Crystal	System	Theory	Remark	Result
bare (0001) face of ruthenium	reaction Ru(tmm)(CO)3 → Ru(tmm)(CO)2* + CO* (Ru(tmm)(CO)3 = tricarbonyl(trimethylenemethane)ruthenium) at a full inhibitor layer of benzaldehyde (bound by benzaldehyde → C7H5O* + ½ H2; 2.5 per nm²), less one molecule per cell,, 1.57 nm² cell, gas at 10 Pa	transition-state theory on r²SCAN+rVV10	not checked against measurements; from a constrained structure, not a true saddle; the inhibitors move aside, over an unknown barrier; the rate leaves out the wait in a deeper state, so may be far too fast; the top may be a constrained point on the way into the layer; with estimated vibrations	log10 of the net rate per site in s⁻¹, ignoring competing reactions (150 °C) 2.0; log10 of the net rate per site in s⁻¹, ignoring competing reactions (250 °C) 1.3; log10 of the net rate per site in s⁻¹, ignoring competing reactions (350 °C) 0.8
oxygen vacancy near the a-HfO2/a-InGaZn4O7 interface	2.9 Å into the amorphous InGaZn4O7 from interface 2, total charge +1, reaction: H in the O vacancy → the vacancy + H on a nearby anion	HISS	one path at one site in one model; an end point may not be fully relaxed; may include a change elsewhere in the stack; more than one step, with one saddle converged; not checked against measurements	forward barrier 1.30 eV; reverse barrier 0.78 eV
NaCl-type MgO with 1 Be substituted for Mg per 16 formula units	(001) film at +1% biaxial strain, space group Cm, pseudocubic axes a ≤ b	DFT (PBEsol)	the same calculation in PBEsol on the r2SCAN+rVV10 structure missed its lab check	optical permittivity along a 3.22; optical permittivity along b 3.22; optical permittivity along c 3.19
amorphous oxide of In and Ga in the atomic ratio 1:1	In atom (neighbours O at 2.07, 2.08, 2.16 and 2.27 Å; H at 1.89 Å; nearest metal Ga at 2.95 Å; 1.89 Å from the defect) at interstitial H (charge -1; as H on metal; nearest metals In at 1.9 Å, In at 2.0 Å, Ga at 2.6 Å, In at 2.9 Å and Ga at 3.4 Å)	LAK ΔSCF on r²SCAN geometries	not checked against measurements; a learned potential made the glass; usually not the lowest form at this charge; includes a lasting rearrangement of the glass; without the cell's charged background, about 0.2 eV higher per unit of positive charge	core-level In 3d binding-energy shift (relative to its element's mean in the defect-free film) 0.15 eV
a-Si3N4 surface terminated by NH2 (4.3 nm⁻²) and NH (4.3 nm⁻²), with Mo(cht)(CO)2 chemisorbed through loss of CO from Mo(cht)(CO)3	reaction Mo(cht)(CO)2* + H2 → Mo(cht)(CO)(H2)* + CO, 1.16 nm² cell	r²SCAN+rVV10	one patch of a glass that a learned potential made; the slab has a lower form	Mo-H distance at the transition state (a bond that the reaction forms) 2.11 Å; Mo-C distance at the transition state (a bond that the reaction breaks) 2.58 Å; lower bound on the transition state's imaginary frequency 291 cm-1
amorphous InGaZnO4 cooled from the melt at 3 K/ps	Ga atom (bonded to 5 O at 1.83 to 2.18 Å), defect-free, quenched sample 5	LAK on r²SCAN geometries	such values missed their lab check; a learned potential made the glass	quadrupole coupling C_Q of ⁷¹Ga 12.5 MHz
reaction NH3* + F* → NH2* + HF* on Si-terminated TaSi2(10-12)	-	rev-vdW-DF2	the saddle is mainly another motion than the bond's breaking	N-H distance in the transition state (breaking bond) 1.59 Å; H-F distance in the transition state (forming bond) 1.00 Å; magnitude of the transition state's imaginary frequency (rigid slab) 49 cm-1; net Bader charge on the adsorbate in the transition state -0.80 e; zero-point correction to the forward barrier -0.09 eV
transformation of HF plus SiCl(OH)2(NHSiH3) into SiH3(NH2) plus SiFCl(OH)2 under aqueous conditions	undissociated molecules at 1 mol/L in pure water, no explicit solvent	ωB97M-V/SMD//B3LYP-D4	checked against only a few measurements; the continuum hydrates HF too weakly	Gibbs energy of reaction at 25 °C -61.2 kJ/mol; electronic energy of reaction -55.2 kJ/mol